tetragonal Rb<sub>2</sub>CaCl<sub>2</sub>I<sub>2</sub> (100) surface (I4/mmm), 13.3 Å film by HSEsol => ionisation energy 6.1 eV
monoclinic Rb<sub>2</sub>AgCl<sub>7</sub> (100) surface (C2/m), 10.0 Å film by r2SCAN+rVV10 => ionisation energy 6.3 eV
trigonal Th<sub>2</sub>N<sub>2</sub>S (11-20) surface (P-3m1), 15.9 Å film by HLE16 => ionisation energy 4.9 eV
rhombohedral KTlI<sub>2</sub> (11-20) surface (R-3m), 12.3 Å film by DFT (PBEsol) => ionisation energy 5.1 eV
rhombohedral HfS<sub>2</sub> (hafnium(IV) sulfide) (R-3m), freestanding sheet, 1 layer by DFT-LDA => ionisation energy 6.5 eV
monoclinic Hf<sub>2</sub>PtSe<sub>3</sub>Te<sub>3</sub> (Cm), freestanding sheet, 1 layer by rVV10 => ionisation energy 5.0 eV
rhombohedral MgTe (magnesium telluride) (R-3m), freestanding sheet, 2 layers by PBEsol+D3(BJ) => ionisation energy 5.9 eV
Tl2RuCl2Br4 (C2/m), (001) surface, 5.8 Å film by r2SCAN meta-GGA => ionisation energy 6.2 eV
monoclinic Ta<sub>2</sub>VO<sub>6</sub> (010) surface (C2/m), 5.6 Å film by HSE06 hybrid DFT => ionisation energy 3.8 eV
tetragonal Li<sub>2</sub>PbGeSe<sub>4</sub> (100) surface (I-42m), 6.8 Å film by WC => ionisation energy 5.8 eV
monoclinic Al<sub>3</sub>B<sub>5</sub>N<sub>5</sub>P<sub>3</sub> (Cm), freestanding sheet, 2 layers by r2SCAN+D3(BJ) (remark: doubtful) => ionisation energy 4.9 eV
Ba2MgF6 (I4/mmm), (100) surface, 6.0 Å film by DFT (PBEsol) => ionisation energy 7.7 eV
ScIn4N5, (100) film, about 7 Å thick ({310} on the underlying cubic axes), with Y for the outermost In by r2SCAN meta-GGA => ionisation energy 3.4 eV
trigonal GaAl<sub>2</sub>BP<sub>4</sub> (11-20) surface (P3m1), 9.2 Å film by TASK => ionisation energy 5.3 eV
orthorhombic Bi<sub>2</sub>SeO<sub>6</sub> (110) surface (Ccce), 10.7 Å film by DFT-LDA => ionisation energy 6.9 eV
GaAlS<sub>3</sub>, neutral antisite gallium on the aluminum sublattice in a sheet, 20-atom cell by r2SCAN meta-GGA => ionisation energy 7.0 eV
orthorhombic HgZn<sub>2</sub>S<sub>3</sub> (110) surface (Cmc2<sub>1</sub>), 7.6 Å film by GAM => ionisation energy 6.1 eV
tetragonal KLiZnTe<sub>2</sub> (100) surface (I-4m2), 13.0 Å film by DFT (PBEsol) => ionisation energy 4.3 eV
tetragonal CdF<sub>2</sub> (cadmium difluoride) (P4<sub>2</sub>/mnm), (110) surface plane, 7.2 Å film by HSE06 hybrid DFT => ionisation energy 9.6 eV; vs measured: CdF2 (Fm-3m): ionisation energy = 11.7 eV (photoemission threshold, Ar-sputtered and annealed surface, UPS)
SrGeV2O8 (C2/m), (110) surface, 9.2 Å film by SCAN => ionisation energy 8.5 eV
rhombohedral CsPbAs (010) surface (R3m), 19.6 Å film by r2SCAN+rVV10 => ionisation energy 2.9 eV
KIrS2 (R-3m), (11-20) surface, 9.3 Å film by r2SCAN+D3(BJ) => ionisation energy 3.6 eV
monoclinic Si<sub>2</sub>GeSn (100) surface (P2/m), 13.3 Å film, hydrogen-capped by DFT (PBEsol) => ionisation energy 4.0 eV
hexagonal K<sub>2</sub>HfH<sub>6</sub> (10-10) surface (P-62m), 5.4 Å film by DFT (PBEsol) => ionisation energy 3.8 eV